Computed values

## WRuO₄(2 1 1) slab in P4̄2₁m
r2SCAN results
remark: may be polar
surface energy: 1.4 J/m²

## Ca2Cu2Te3 in R-3m
HSE06 results
atomic volume: 27 Å³/atom